Computed values

We ran LC-ωPBE on F incorporated on the Cl sublattice (2-fold site) in PuK₂Cl₆ in C2/m (substitution level 1/24) (remark: doubtful) and found that its theoretical widest DOS gap near the Fermi level E_F is 8.889 eV and its theoretical HOMO-LUMO gap is 8.889 eV.
When Ca incorporated on the Mg sublattice in Rh₂Mg₂Sr in I4/mmm (25% Ca substitution) is calculated with LAK, the DOS within ~0.4 eV of E_F is 0.524 states/eV per atom.
We ran HSE06+D3(BJ) on Bi substituting for Te (site 2 of 3) in Mo4S2Se3Te3 in P1 (1 in 6) and found that its theoretical widest DOS gap near the Fermi level E_F is 0.450 eV and its theoretical HOMO-LUMO gap is 0.000 eV.
We ran r2SCAN+D3(BJ) on the neutral Se vacancy (site 2 of 2) in In₃TeSeS in P3m1 (36-site supercell) and found that its average displacement of first-nearest-neighbor atoms away from the defect site is -0.397 angstrom and its max. displacement of host atoms is 0.398 angstrom.
When Ni₂CoFe₂Mn in P4/mmm is calculated with SOGGA (remark: doubtful: it includes the strain energy of another functional's geometry), the formation enthalpy is 0.0 eV/atom.
When a neutral Rh-on-Cu antisite in ScRhCu4 in F-43m (24-atom cell, from the pure elements) is calculated with HSE (remark: doubtful: it includes the strain energy of another functional's geometry), the E_form is -0.3 eV.
We ran r2SCAN+SOC on Al₉WTi₂ in Fmmm and found that its DOS within ~0.4 eV of E_F is 0.277 states/eV per atom.
We ran HSE on the neutral F vacancy (site 1 of 3) in Cu₄AgF₈ in C2/m (26-site supercell) (remark: doubtful: the average over energy may be far from the value at the Fermi level itself, and can even change the other way) and found that its DOS within ~0.4 eV of E_F is 0.207 states/eV per atom and its degree of spin polarisation around E_F is -98.51 %.
When a two-dimensional structure of TiS₃ (titanium trisulfide) in Cmcm (number of layers: 3) is calculated with revTPSS, the valence band maximum below the vacuum level is 5.3 eV.
When Be substituting for Mg (site 1 of 2) in MgBiO3 in R3 (1 in 8) is calculated with HSE, the theoretical widest DOS gap near the Fermi level E_F is 1.928 eV and the theoretical HOMO-LUMO gap is 1.928 eV.
We ran vdW-DF-cx on the (001) surface of RhAsTe in P213 (15.4 Å film) (remark: doubtful: the gap is so narrow that the bands may be crossed or inverted) and found that its theoretical energy band gap is 0.1 eV.
When the (1 1 0) surface plane of Ni₂CoB in Cmcm (thickness t = 5.2 Å) is calculated with GGA-PBEsol, the vacuum work function is 4.9 eV.
When Zr₆MgN in P1̄ is calculated with r²SCAN, the cell length a is 5.280 angstrom, the b lattice parameter is 5.853 angstrom and the cell length c is 5.938 angstrom.
When the (1 1 0) surface plane of Ag₃La₅ in P4/mmm (thickness t = 13.3 Å) is calculated with r2SCAN+D3(BJ), the γ_surf is 1.0 J m-2.
When the neutral S vacancy (site 1 of 3) in ordered Cd₀.₅Zn₀.₅S₀.₇₅Te₀.₂₅ in Pm (32-atom cell, chemical potentials of the pure elements) is calculated with DFT-LDA (remark: doubtful: it includes the strain energy of another functional's geometry), the E_form is 3.9 eV.
When the neutral Al vacancy (next to 12 Al, 1 Ca and 1 Rh) in Al₁₁RhCa in P1̄ (26-atom cell, chemical potentials of the pure elements) is calculated with GGA-PBEsol, the E_form is 0.9 eV.
We ran vdW-DF on a neutral W vacancy (site 3 of 3) in W3Si5C8 in Cm (32-atom cell) and found that its DOS within ~0.4 eV of E_F is 0.181 states/eV per atom.
When Ti incorporated on the Y sublattice in PtScY in P31m (substitution level 1/9) is calculated with GGA-PBEsol, the DOS within ~0.4 eV of E_F is 0.993 states/eV per atom.
We ran HSE on a neutral Ga antisite on the Co site in GaCo₂CrC in P4/mmm (30-atom cell, chemical potentials of the pure elements) (remark: doubtful: it includes the strain energy of another functional's geometry) and found that its E_form is 2.3 eV.
We ran GGA-PBEsol on the (1 1 0) surface plane of In₂AuCa in Cmcm (thickness t = 8.4 Å) and found that its DOS within ~0.2 eV of E_F is 0.453 states/eV per atom.
When the (11-20) surface of SrMgPd2 in R-3m (4.5 Å film) is calculated with vdW-DF-C09, the vacuum work function is 3.3 eV.
When Fe₂Gd in Fd3̄m is calculated with r²SCAN, the DOS within ~0.4 eV of E_F is 0.806 states/eV per atom, the degree of spin polarisation around E_F is -58.03 % and the highest spin moment of any atom is 6.514 Bohr magnetons.
When the (1 0 0) surface plane of UOSe (uranium oxyselenide) in P4/nmm (thickness t = 3.8 Å) is calculated with PBEsol+SOC, the net spin moment is 0.5 Bohr magnetons per atom.
When the neutral In vacancy (site 2 of 6) in ordered In₀.₇₅Al₀.₂₅As in Cm (48-atom cell, chemical potentials of the pure elements) is calculated with r²SCAN, the E_form is 3.9 eV.
We ran optB86b-vdW on Bi incorporated on the Ta sublattice in hexagonal ditantalum nitride in P3̄1m (substitution level 1/18) and found that its DOS within ~0.4 eV of E_F is 0.408 states/eV per atom.
We ran optPBE-vdW on Cs2KRbTeSe5 in Cm and found that its average electron effective mass is 0.59 mₑ.
When a two-dimensional structure of SbSeCl in P3m1 (number of layers: 3) is calculated with r²SCAN (remark: doubtful), the conduction band minimum below the vacuum level is 4.4 eV.
We ran r2SCAN+D3(BJ)-ATM on the (1 0 0) surface plane of CdSrBaAs₂ in Cmc2₁ (thickness t = 9.0 Å) and found that its conduction band minimum below the vacuum level is 2.8 eV.
When the (110) surface of MgScZr2 in P4mm (8.9 Å film) is calculated with r²SCAN, the theoretical energy band gap is 0.0 eV.
We ran vdW-DF-cx on YLaCa₂ in P4mm and found that its DOS within ~0.2 eV of E_F is 1.319 states/eV per atom and its mean Fermi velocity ⟨v_F⟩ is 2.009 10⁵ m/s.
We ran r²SCAN on a (110)-oriented slab of Ga₂IrSc (roughly 8 angstroms thick, using the ordered phase's crystallographic axes, outermost scandium atoms replaced by hafnium) and found that its DOS within ~0.2 eV of E_F is 0.450 states/eV per atom.
We ran SevenNet-0+D3(BJ) (machine-learned potential) on ordered MgHf₀.₅Ti₀.₅O₃ in R3 and found that its formation enthalpy is -3.2 eV/atom.